DFT results

OFR2 run on FeC2N2SeS (Cm) (remark: not the ground state; doubtful: it includes the strain energy of another functional's geometry) finished: formation energy from the elements = 0.2 eV atom⁻¹